Simulation summary

With rev-vdW-DF2, we obtain for the SiHI2 adsorbate on a C54-type TiSi2(111) slab with Si termination and 3.7 preadsorbed N(CH3)2 per nm² (simulation cell of 1.36 nm² in the surface plane) (remark: the layer rearranges into a higher form than its reference, and a lower one may exist) a minimum adsorbate–surface Si–Ti distance of 2.56 angstrom, a shortest adsorbate-surface Si-Si bond length of 2.76 angstrom, a largest I-Si bond length inside the adsorbate of 2.71 angstrom and a r(Si–H) within the adsorbate of 1.50 angstrom.